DFT results

## K2SrTe4U [P2/m, no. 10]
r2SCAN+rVV10 results
volume per atom: 37.6 Å³/atom

## NSc2Zn [Cmcm, no. 63]
r2SCAN results
σ_abs/V for a small spherical nanoparticle in water at λ = 400–700 nm: 21 μm²/μm³
σ_abs/V for a small spherical nanoparticle in water at λ = 700–1350 nm: 6.5 μm²/μm³

## Br2FrI [R-3m, no. 166]
r2SCAN+rVV10 results
hydrostatic pressure coefficient of the energy gap: -73.1 meV/GPa
theoretical band gap volume deformation potential: 1.02 eV
theoretical direct-gap volume deformation potential aV: 0.52 eV
bulk modulus −V(∂P/∂V): 13.9 GPa

## AlCaIr2Ti [I-4m2, no. 119]
r2SCAN results
Ti 3d PDOS per atom integrated over occupied states: 2.8
band center ε_3d − EF of occupied Ti states: -2.39 eV
Ir 5d PDOS per atom integrated over occupied states: 8.2
band center ε_5d − EF of occupied Ir states: -2.99 eV
Al 3p PDOS per atom integrated over occupied states: 2.3
band center ε_3p − EF of occupied Al states: -3.53 eV